Calculated properties

When interstitial Na in α-quartz SiO2 in P3221 (net spin 1 μB at charge 0 and 0 μB at charge -1, in a metastable form at charge 0) is calculated with DFT-r2SCAN (remark: one charge is never the lowest (negative U); one vibration describes it poorly; such values missed their lab check), the Huang-Rhys parameter for charge state 0, from the relaxed geometry of charge state -1 is 110, the effective phonon energy ħΩ in charge state 0, along the 0/-1 configuration coordinate is 22 meV, the Huang-Rhys parameter for charge state -1, from the relaxed geometry of charge state 0 is 70, the effective phonon energy ħΩ in charge state -1, along the 0/-1 configuration coordinate is 28 meV and the emission FWHM at 0 K for hole capture in charge state -1 is 0.57 eV.
When the Li_Hf defect in monoclinic HfO₂ (net spin 0 μB at charge -1 and 1 μB at charge -2, in a metastable form at charge -2) is calculated with DFT-r2SCAN (remark: one charge is never the lowest (negative U); one vibration describes it poorly; from an extrapolated curve; such values missed their lab check), the Huang-Rhys parameter for charge state -1, from the relaxed geometry of charge state -2 is 26.
When interstitial C in beta-Si3N4 in P63/m (net spin 1 μB at charge -1 and 0 μB at charge -2, in a metastable form at charge -2) is calculated with DD-r²SCAN (remark: one vibration describes it poorly; such values missed their lab check), the Huang-Rhys parameter for charge state -1, from the relaxed geometry of charge state -2 is 41, the effective phonon energy ħΩ in charge state -1, along the -1/-2 configuration coordinate is 42 meV, the Huang-Rhys parameter for charge state -2, from the relaxed geometry of charge state -1 is 30, the effective phonon energy ħΩ in charge state -2, along the -1/-2 configuration coordinate is 31 meV, the emission bandwidth at 0 K for electron capture by a center of charge -1 is 0.44 eV and the emission FWHM at 0 K for hole capture in charge state -2 is 0.56 eV.